Computed values

Sn at the Hg position (Sn_Hg) in stannite Cu2HgGeS4 (I-42m) (1 in 4) was studied in r2SCAN, where its unit-cell parameter a equals 5.593 Å, its unit-cell edge length c equals 10.34 Å, its average distance from the dopant site to its 4 nearest neighbors equals 2.733 Å and its relative change in volume per atom equals 1.655 %.
A neutral Cl interstitial (Cl_i) in KNiIrCl6 (P312) (27-atom cell, from the pure elements) was studied in HSE06 (remark: doubtful: it includes the strain energy of another functional's geometry), where its defect formation enthalpy ΔHf equals 1.43 eV.
MgZrPtAg (F-43m) was studied in BLYP, where its density of states within about 0.2 eV of the Fermi energy equals 0.736 states/eV per atom and its average Fermi velocity equals 4.096 10⁵ m/s.
The (010) surface of Y6Au5Sn (Cmmm) (7.6 Å film) was studied in PBEsol, where its calculated E_gap equals 0.00 eV.
HfZr2TiSi8 (Amm2) was studied in HSE06, where its bulk modulus equals 138 GPa.
A neutral O interstitial (O_i) in K3ZrTa2O9 (P-3m1) (45-atom cell, from the pure elements) was studied in HSE06 (remark: doubtful: it includes the strain energy of another functional's geometry), where its defect formation enthalpy ΔHf equals 1.57 eV.
A (100)-oriented surface of Au3GaSn (P2_1/m) (10.9 Å film) was studied in r2SCAN+SOC, where its density of states within about 0.2 eV of the Fermi energy equals 0.322 states/eV per atom.
Within TPSS, the (010) surface of OsBiSe (P21/c) (12.8 Å film) (remark: doubtful: it includes the strain energy of another functional's geometry) is found to have a surface formation energy of 0.94 J/m².